DFT results

| formula | symmetry | system | functional | remark | me* [m₀] | lab value |
|---|---|---|---|---|---|---|
| Cu2CdGeSe2S2 | Fmm2 | superlattice with 1/1 periodicity | HLE17 | - | 0.16 | - |
| Ag2AlGaO4 | R-3m | superlattice with 1/1 periodicity | DFT-HSE06 | - | 0.42 | - |
| Cs2Au2TeSe | Amm2 | superlattice with 1/1 periodicity | DFT (LDA) | - | 0.43 | - |
| Ca2MoWO8 | I-4 | superlattice with 1/1 periodicity | DFT-r2SCAN | doubtful | 4.20 | - |
| Mg2Hg4S4TeSe | Cm | - | DFT-HSE06 | - | 0.12 | - |
| Zn2SnGeAs4 | I-4 | 1 + 1 superlattice | SCAN | doubtful: the gap is so narrow that the bands may be inverted | 0.02 | - |
| MgAlGaSe4 | P2 | 2 + 2 superlattice | DFT-PBEsol | - | 0.18 | - |
| Lu2H2ClI3 | P3m1 | - | MGGAC | - | 0.91 | - |
| davemaoite (monocalcium silicate) | Pm-3m | - | DFT-HSE06 | - | 0.38 | - |
| 3R-silver indium oxide | - | - | DFT-r2SCAN | - | 0.31 | - |
| BaSrO4 | C2/m | superlattice with 1/1 periodicity | BEEF-vdW | - | 0.63 | - |
| SrCaAg2P2 | P-3m1 | - | DFT-HSE06 | doubtful | 0.95 | - |
| GeInBiSe | P3m1 | - | TM | doubtful | 0.37 | - |
| SrMg2As2 | I4/mmm | - | DFT-PBEsol | doubtful: the gap is so narrow that the bands may be inverted | 0.24 | - |
| HfZrO4 (hafnium zirconate) | Pm | superlattice with 1/1 periodicity | HLE17 | doubtful | 1.45 | - |
| KAuAl2O4 | P-3m1 | superlattice with 2/2 periodicity | DFT-PBEsol | - | 0.66 | - |
| La2AgAuO4 | P2 | superlattice with 2/2 periodicity | DFT-r2SCAN | - | 0.68 | - |
| zinc-blende boron monophosphide | F-43m | - | mBJ | - | 0.33 | electron mass = 0.67 m_e (zincblende, 300 K) |
| BaSrIn2Sn2H2 | Pm | 1 + 1 superlattice | DFT-PBEsol | - | 0.23 | - |
| Zn2HfSnO6 | R3 | superlattice with 2/2 periodicity | mBJ | - | 0.43 | - |
| IrSnS | P21/c | - | DFT-PBEsol | - | 1.66 | - |
| NiPtO4 | P-3m1 | superlattice with 3/3 periodicity | r2SCAN+rVV10 | - | 1.23 | - |
| Cu2C2N2SeS | Pm | 3 + 3 superlattice | DFT-PBEsol | doubtful | 0.51 | - |
| AgGa2S3Br | Cm | - | AM05 | - | 0.23 | - |
| BaSrGaNbO6 | R-3m | superlattice with 2/2 periodicity | DFT-r2SCAN | doubtful | 1.46 | - |
| ScAlN2 | Pmc21 | - | DFT-PBEsol | - | 0.63 | - |
| SnSeS | Pc | 2 + 2 superlattice | DFT-PBEsol | - | 0.22 | - |
| In2SeS | P2/m | superlattice with 1/1 periodicity | PBEsol+D3(BJ) | - | 0.28 | - |
| ZrSnO4 | Cmmm | superlattice with 1/1 periodicity | DFT-HSE06 | - | 0.39 | - |
| NaSrZnBi | F-43m | - | DFT-HSE06 | - | 0.19 | - |
| ZrTiGe2O8 | P2/c | superlattice with 2/2 periodicity | DFT-PBEsol | doubtful | 3.77 | - |
| InBiV2O8 | I-4 | 1 + 1 superlattice | vdW-DF-cx | - | 1.29 | - |